Simulation summary

bare RuAl(110), surface Al atom (bonded to 6 Ru and 3 Al, and to C and Co of the adsorbate; 0.1 Å below the adsorbate-free surface's top heavy atom) beside reacted Co(CO)3(NO) (split into C2CoNO3 (on Al and Ru) and CO (on Ru)), coverage 1.00 per nm²; r2SCAN+rVV10 (remark: other products may be lower); shortest Al–Ru bond 2.45 Å; longest Al–Ru bond length 2.66 Å; minimum Al–Al bond length 2.81 Å; maximum bond distance r_max(Al–Al) 2.95 Å; bond length between surface Al and adsorbate C 2.35 Å; bond length between surface Al and adsorbate Co 2.52 Å